Computed values

According to HSE, the (010) face of K₂BF₆ in Cm (10.4-Å-thick slab) has an E_vac − E_VBM of 7.20 eV.
At the HSE level, the (110) face of TlBeCl₃ in C2/m (13.6-Å-thick slab) shows an E_vac − E_VBM of 7.68 eV.
According to HSE, the (010) face of Al₅NP₃As in Imm2 (7.5-Å-thick slab) has an E_vac − E_VBM of 5.65 eV.
According to optB88-vdW, a thin film exposing the (11-20) face of HgSrO₂ (approx. thickness 12 Å, Zn instead of the outermost Hg) has an E_vac − E_VBM of 4.19 eV.
At the r²SCAN+D3(BJ) level, a 2D form of Pt₃HfS₈ in C2/m (number of layers: 1) shows an E_vac − E_VBM of 6.50 eV.
At the GGA-PBEsol level, the (11-20) face of PbKP in P6₃mc (6.2-Å-thick slab) shows an E_vac − E_VBM of 3.63 eV.
According to r²SCAN, the (11-20) face of HgNaCsF₆ in P312 (5.9-Å-thick slab) has an E_vac − E_VBM of 7.91 eV.
According to LDA, the (11-20) face of Sn₂CaTe₃ in P-3m1 (8.9-Å-thick slab) has an E_vac − E_VBM of 4.80 eV.
At the r²SCAN level, Hg on the Cd site (Hg_{Cd}) in a sheet of cadmium diiodide (CdI₂) (1 out of 12) shows an E_vac − E_VBM of 6.65 eV.
According to r²SCAN, the (110) face of half-Heusler BiNiSc in F-43m (8.7-Å-thick slab) has an E_vac − E_VBM of 3.79 eV.
At the r²SCAN level, the (010) face of LaSeO₃F in P2₁/m (14.7-Å-thick slab) (remark: doubtful: the cells may differ in a second way, such as a distortion that only some of them made, so their differences needn't come from the stated change) shows an E_vac − E_VBM of 6.79 eV.
At the GGA-PBEsol level, the (110) surface of NiMoO4 in Cmcm (14.1 Å film) shows an E_vac − E_VBM of 4.53 eV.